{"compound": "α-quartz SiO2(0001) with a bare, siloxane-reconstructed surface", "system": "etch step (*O)SiF3 + HCl(g) → *OH + SiClF3(g) (HCl breaking the last Si-O back bond; once the site has reacted with 3 HF), periodic slab with a lateral area of 1.44 nm²", "method": "HSE06-D3(BJ)//r2SCAN+rVV10", "remark": "r2SCAN+rVV10 missed its lab check on barriers", "energy barrier from the adsorbed reactants to the transition state [eV]": 1.40, "TS energy relative to isolated reactants [eV]": 1.14, "reverse barrier height measured from the adsorbed product state [eV]": 1.13, "overall energy barrier (largest increase from any state to a subsequent one, including desorption) [eV]": 1.40}